Simulation summary

[HSE03] Ag1 Al1 O2 [P3m1]: calculated lowest direct bandgap = 3.159 eV
[hybrid DFT (HSE06)] L12 PtPd3: electronic DOS in a window of about ±0.2 eV centered on the Fermi energy = 1.402 states/eV per atom
[DFT (PBEsol)] GeSi7C2 [R3m], at 2 GPa (remark: without LO-TO splitting): highest-frequency Γ mode without LO–TO splitting = 754 cm⁻¹
[DFT (PBEsol)] Li1 S1 Te1 Y1 [R-3m]: E_form = -1.58 eV/atom
[DFT (r2SCAN)] Ge4 O9 Zn1 [C2]: effective mass of electrons = 0.29 m0
[PBEsol+D3] BeMgZn2S4 [P-42m] (remark: doubtful: it includes the strain energy of another functional's geometry): mixing energy relative to BeZn3S4 and BeMg3S4 in the P-43m structure = 14.48 meV/atom
[hybrid DFT (HSE06)] Ca1 O1 [P63/mmc]: calculated lowest direct bandgap = 4.475 eV [experiment: Ca1 O1 (NaCl structure, Fm-3m): smallest direct gap 6.88 eV (2 K, at X)]
[r2SCAN-L] Al1 Cu1 Pt1 Ti1 [F-43m]: E_form = -0.70 eV/atom
[DFT (r2SCAN)] MoPtNi2 [I4/mmm]: volume = 12.9 Å³ per atom
[DFT (r2SCAN)] As1 Ga1 In1 Sb1 [P3m1]: lattice constant a = 4.328 angstrom, c lattice constant = 21.26 angstrom, theoretical density = 5.508 g/cm3, nearest-neighbor distance averaged over all atoms = 2.603 angstrom, shortest As–neighbor distance in the first coordination shell = 2.458 angstrom, longest As–X distance (X = first-shell neighbor) = 2.649 angstrom
[DFT (r2SCAN)] Al1 Ga1 Te2 [Pnma]: hole conductivity effective mass (directional harmonic mean) = 0.869 m0
[r2SCAN+rVV10] Al3 Co2 Rh1 [Cmmm]: volume = 11.9 Å³ per atom
[rev-vdW-DF2] Al1 Ru2 Sc3 [P4/mmm] (remark: doubtful: it includes the strain energy of another functional's geometry): E_form = -0.61 eV/atom
[TPSS] Al1 Ga1 N2 [P-4m2]: calculated band gap = 2.61 eV
[DFT (PBEsol)] O4 Pb1 Sr3 [Amm2], (100)-plane biaxial strain: +3%: lowest optical phonon frequency at Γ (imaginary shown as negative) = -48.54 cm⁻¹, average high-frequency dielectric constant = 5.383, isotropically averaged refractive index n(λ → ∞) = 2.320
[DFT (PBEsol)] Hg1 S5 Zn4 [I-4], (001)-plane biaxial strain: -0.8% (remark: without LO-TO splitting): highest-frequency Γ mode without LO–TO splitting = 330 cm⁻¹